| formula | symmetry | method | remark | formation energy [eV per atom] | experimental value |
|---|---|---|---|---|---|
| Co2 Fe3 Pt1 | P-3m1 | DFT (PBEsol) | - | 0.0 | - |
| Ba1 Mn2 O5 Y1 | P4/mmm | DFT (PBEsol) | not the ground state | -2.5 | - |
| Cd1 Mg2 O6 Zn3 | Cm | MACE-MPA-0 (machine-learned potential) | - | -1.9 | - |
| Pb1 Si3 Sn4 | Pmm2 | DFT (PBE) | - | 0.2 | - |
| Al3 N6 Sc2 Y1 | C2/m | DFT (PBEsol) | - | -1.4 | - |
| Cl3 Cs2 I3 Pb2 | P-4m2 | PET-OMAD-S (machine-learned potential) | - | -1.3 | - |
| C2 Hf1 Ti1 | R-3m | PET-OMAD-S (machine-learned potential) | - | -0.9 | - |
| Hf1 Mg1 Zr2 | Pmm2 | PET-MAD-S 1.6 (machine-learned potential) | - | 0.1 | - |
| C1 Hf1 | P6_3mc | DFT (PBEsol) | doubtful: it includes the strain energy of another functional's geometry | -0.4 | C1 Hf1 (NaCl-type, Fm-3m): formation enthalpy -208 kJ/mol |
| As2 S2 Te1 | I4_1md | PET-OMat-S (machine-learned potential) | - | 0.2 | - |
| Ni4TiSiO8 | F-43m | DFT (PBEsol) | - | -1.6 | - |
| Rb2SeBr6 | Fm-3m | DFT (PBEsol) | - | -1.1 | - |
| SnCdS2 | P4mm | vdW-DF-cx | - | -0.4 | - |
| Bi1 In1 P2 | Cm | PET-OMat-S (machine-learned potential) | - | 0.2 | - |
| Cu1 Ge1 Hf1 | I4/mmm | DFT (PBE) | doubtful: it includes the strain energy of another functional's geometry | -0.5 | - |
| Al1 N6 Sc2 Y3 | P3m1 | DFT (PBEsol) | - | -1.7 | - |